crystal; space group; system; method; remark; result
monoclinic ZrO2; P2_1/c, No. 14; Te substituting for O (TeO), charge 0, on the O site with 3 Zr at 2.05 to 2.16 Å, atom: O with 4 Zr at 2.05 to 2.28 Å, 4.4 Å from the defect; DFT-r2SCAN; -; "O Bader charge q (ground state) -1.33 e; O Bader charge variation ΔQ with respect to the perfect lattice 0.03 e"
adsorbed Si atom on C40 TaSi2(10-11) with Si termination; -; top atoms shifted to the lowest form found in the cut's own cell; PBEsol + transition-state theory with r2SCAN vibrations; the same calculation in r2SCAN missed its lab check on pure metals' adatoms; log10 of the single-defect diffusivity transverse to [010] in cm² s⁻¹ at 300 °C -8.3
w-AlN with 2.08% of the anion sites occupied by C and 2.08% by O; -; stress-free, Al48CN46O cell; DFT-HSE06; not checked against measurements; "cell length a 3.110 angstrom; unit-cell dimension along the c axis 4.972 angstrom"
gas-phase dissociative ionization e⁻ + MeC≡CMe → CH3CCCH2 + H⁺ + 2 e⁻; -; parent molecule: 2-butyne; r2SCAN-D4//ωB97X-D3(BJ); -; Eth (thermochemical, 0 K) 17.11 eV